First-principles data

crystal	space group	theory	density of states within about 0.4 eV of the Fermi energy [states/eV per atom]	arithmetic mean of the Voigt and Reuss shear moduli [GPa]	polycrystalline Young's modulus (Hill) [GPa]	elastic constant C11 [GPa]	elastic constant C12 [GPa]	elastic constant C13 [GPa]
Ta2Pt	I4/mcm	PBEsol	0.743	110.2	288.6	385.7	220.8	138.2